{"compound": "Li2Ga2Se3S", "space_group": "C2", "method": "WC", "calculated VBM–CBM gap [eV]": 2.22}